Computed values

| compound | space group | system | theory | result |
|---|---|---|---|---|
| V3Mo4 | R-3 | tungsten on the molybdenum site (next to 2 Mo and 6 V), 1 in 16 | LDA (VWN) | density of states within about 0.4 eV of the Fermi energy 0.745 states/eV per atom |
| BaCoSe2O8 | R-3 | - | optPBE-vdW | max. atomic spin moment ms 2.605 μ_B |